CuGePS (R3m), (11-20) surface, 5.6 Å film / SevenNet-l3i5 (machine-learned potential) / surface energy γ 0.49 J m-2
(001) SrGeSe<sub>3</sub> surface (C2/m), 9.4 Å film / DFT (LDA) / E<sub>vac</sub> − E<sub>CBM</sub> 3.44 eV
ordered Mg<sub>0.25</sub>Zn<sub>0.75</sub>Se<sub>0.25</sub>Te<sub>0.75</sub> (Cm), neutral Te-on-Se antisite defect, 32-atom cell, from the pure elements / SevenNet-l3i5 (machine-learned potential) / defect formation energy 0.47 eV
hexagonal GaInO<sub>3</sub> (P6<sub>3</sub>/mmc), Ni dopant on an In site, 1 in 6 / DFT-HSE06 (remark: doubtful: the run may have ended in a false, metastable or unconverged electronic or spin state) / calculated max. energy gap near E<sub>F</sub> 1.454 eV / calculated occupied-unoccupied gap 1.454 eV; vs measured: undoped GaInO3 (β-Ga2O3 type, C2/m): band gap 3.3 eV (approximate)
Co4Pd5PtNi2 (P1) / DFT-PBEsol / density of states N(E) averaged over approximately E<sub>F</sub> ± 0.4 eV 1.175 states/eV per atom / spin polarisation of the electronic states near the Fermi level -63.25 % / highest spin moment of any atom 1.964 μB / energy of mixing ΔE<sub>mix</sub> (reference states: Co<sub>2</sub>Pd<sub>3</sub>Ni and Co<sub>2</sub>Pt<sub>3</sub>Ni, both in space group Cm) -0.696 meV atom⁻¹
NbHfN<sub>2</sub> (Pbcm) / r2SCAN+SOC (remark: doubtful: it includes the strain energy of another functional's geometry) / heat of formation -1.57 eV atom⁻¹
ordered Cd<sub>0.5</sub>Hg<sub>0.125</sub>Zn<sub>0.375</sub>Se (P3m1), neutral Zn-on-Cd antisite defect (site 1 of 4), 48-atom cell / DFT-PBEsol / calculated occupied-unoccupied gap 0.184 eV
AuIr<sub>2</sub>Ti<sub>2</sub> (P4/mbm), neutral Au-on-Ir antisite defect, 30-atom cell, from the pure elements / DFT-HSE06 (remark: doubtful: it includes the strain energy of another functional's geometry) / defect formation energy 0.96 eV